formula & symmetry & case & measured & method & remark & calculated bandgap [eV] \\
\hline
As$_{4}$Pd$_{2}$Pt$_{2}$Zr$_{3}$ & Fmm2 & - & - & HISS & - & 1.2 \\
CoIr$_{2}$ & - & (110)-cut slab, approx. thickness: 9 Å, orientation: {100} (parent cubic basis) & - & HSE & - & 0.0 \\
NbSnTi$_{2}$ & Cmcm & (0 0 1)-oriented surface, 4.7-Å-thick slab & - & r²SCAN & - & 0.0 \\
Al$_{2}$AsGaSb$_{2}$ & I-4m2 & (1 0 0)-oriented surface, 4.2-Å-thick slab & - & PBEsol+D3(BJ) & - & 1.3 \\
HgMg$_{2}$S$_{4}$Zn & I-42m & (1 0 0)-oriented surface, 5.7-Å-thick slab & - & WC & - & 2.3 \\
Hf$_{2}$SiZn & P2$_{1}$/m & (0 1 0)-oriented surface, 9.2-Å-thick slab & - & HSE & - & 0.0 \\
SrMgIrO6 & P312 & (11-20) surface, 10.4 Å film & - & r²SCAN & doubtful: the gap is so narrow that the bands may be crossed or inverted & 0.1 \\
TaSe2 & P-6m2 & - & TaSe2 (phase not stated): band gap 0 eV (a metal, no gap) & HSE06+D3(BJ) & - & 0.0 \\
Ag$_{3}$FSSe$_{2}$Te & Cm & - & - & r²SCAN & - & 1.0 \\
Co$_{2}$La$_{6}$N & C2/m & (1 1 0)-oriented surface, 3.7-Å-thick slab & - & HSE & - & 0.0 \\
CoPdNi2 & I-4m2 & - & - & HISS & - & 0.0 \\
Cd$_{2}$HgSSe$_{2}$ & P1 & - & - & DD-RSH-CAM & - & 1.3 \\